BaEuO2 [R-3m]; r2SCAN; volume per atom: 18 A^3/atom
AuPtPd [No. 164]; r2SCAN; volume per atom: 16 A^3/atom
Ga15Cu4LiAs10S10 [No. 81]; r2SCAN; volume per atom: 21 A^3/atom
CsLuHf2O6 [R-3]; r2SCAN; volume per atom: 20 A^3/atom
Ti7N8 [Fm-3m]; r2SCAN; volume per atom: 10 A^3/atom
SnTlF3 [No. 161]; r2SCAN; volume per atom: 21 A^3/atom
NbTaSrBaO7 [No. 8]; r2SCAN; volume per atom: 14 A^3/atom
Fe3NdBa2O9 [No. 165]; r2SCAN+U; volume per atom: 12 A^3/atom
BaZr6Pb [Cmcm]; r2SCAN; volume per atom: 27 A^3/atom
ZrLa2PbO7 [No. 74]; r2SCAN; volume per atom: 15 A^3/atom
SnCu16Si7O24 [No. 6]; B3LYP; volume per atom: 14 A^3/atom
SnPtNd [No. 189]; r2SCAN; volume per atom: 23 A^3/atom
InLaSrS4 [No. 26]; r2SCAN+rVV10; volume per atom: 24 A^3/atom
Ga2Se5 [No. 12]; r2SCAN+rVV10; volume per atom: 25 A^3/atom
Hg2GeTe2Se2 [No. 5]; r2SCAN+rVV10; volume per atom: 30 A^3/atom
Li2NiO3 [C2/c]; r2SCAN+U; volume per atom: 8 A^3/atom